gaseous Mo(O2CH), name: (formato)molybdenum; ωB97M-V//ωB97X-D3(BJ); Mo 5s share of the orbital emptied by vertical ionization 43 %; Mo 4d share of the orbital emptied by vertical ionization 40 %; O 2p share of the orbital emptied by vertical ionization 10 %; share of the orbital emptied by vertical ionization that lies outside the free atoms' occupied shells 6 %; root-mean-square radius of the orbital emptied by vertical ionization 1.7 Å
gaseous Mo(PMe3), name: (trimethylphosphine)molybdenum; ωB97M-V//ωB97X-D3(BJ) (remark: a ground state's spin is unsure); Mo 5s share of the orbital emptied by vertical ionization 59 %; Mo 4d share of the orbital emptied by vertical ionization 13 %; P 3p share of the orbital emptied by vertical ionization 9 %; P 3s share of the orbital emptied by vertical ionization 6 %; share of the orbital emptied by vertical ionization that lies outside the free atoms' occupied shells 10 %; root-mean-square radius of the orbital emptied by vertical ionization 2.2 Å
gaseous MoF2, name: molybdenum difluoride; ωB97M-V//ωB97X-D3(BJ); Mo 5s share of the orbital emptied by vertical ionization 43 %; Mo 4d share of the orbital emptied by vertical ionization 42 %; F 2p share of the orbital emptied by vertical ionization 7 %; share of the orbital emptied by vertical ionization that lies outside the free atoms' occupied shells 7 %; root-mean-square radius of the orbital emptied by vertical ionization 1.6 Å
gaseous Mo(dmae), name: (2-dimethylaminoethoxo)molybdenum; ωB97M-V//ωB97X-D3(BJ); Mo 5s share of the orbital emptied by vertical ionization 59 %; Mo 4d share of the orbital emptied by vertical ionization 21 %; N 2p share of the orbital emptied by vertical ionization 8 %; share of the orbital emptied by vertical ionization that lies outside the free atoms' occupied shells 7 %; root-mean-square radius of the orbital emptied by vertical ionization 2.0 Å
gaseous MoO(NMe2), name: (dimethylamido)oxomolybdenum; ωB97M-V//ωB97X-D3(BJ); Mo 5s share of the orbital emptied by vertical ionization 45 %; Mo 4d share of the orbital emptied by vertical ionization 30 %; O 2p share of the orbital emptied by vertical ionization 14 %; share of the orbital emptied by vertical ionization that lies outside the free atoms' occupied shells 9 %; root-mean-square radius of the orbital emptied by vertical ionization 1.7 Å